[PBE+D3(BJ)] monoclinic GeS₂Se₂Sn (space group C2) (remark: doubtful: it includes the strain energy of another functional's geometry): ΔHf = -0.3 eV atom⁻¹
[GGA-PBE] ScPdSb (scandium palladium antimonide), (110)-oriented film, ≈9-Å-thick layer with the outermost Sb substituted by Ta, indices in the ordered crystal's lattice basis: N(E) within ~0.2 eV of EF = 0.793 states/eV per atom
[HSE06@PBE] CsRbNa2Be2F8 (space group P3): theoretical band gap Eg = 8.4 eV
[GGA-PBEsol] monoclinic CoPdGe₂ (cobalt palladium germanide) (space group P2₁), (100) facet, 9.5 Å slab: N(E) within ~0.2 eV of EF = 0.716 states/eV per atom
[GGA-PBEsol] orthorhombic AsIn₅P₄ (space group Imm2), (100) facet, 4.2 Å slab (remark: doubtful: it includes the strain energy of another functional's geometry): specific surface energy = 0.6 J/m2
[GGA-PBEsol] rhombohedral Fe₂O₃ (iron oxide) (space group R3̄c), (0001) facet, 8.8 Å slab: average nearest-neighbor distance = 1.834 Å, slab thickness between the outermost nuclei = 7.511 Å, closest atom–atom distance = 1.799 Å
[GGA-PBEsol] rhombohedral Sb, substitutional Sn dopant, +1.5% biaxial strain in the (0001) plane, 1/32 doping: N(E) within ~0.4 eV of EF = 0.292 states/eV per atom
[r²SCAN] AuCu (space group P-6m2), (11-20) surface, 4.3 Å film: specific surface energy = 1.2 J/m2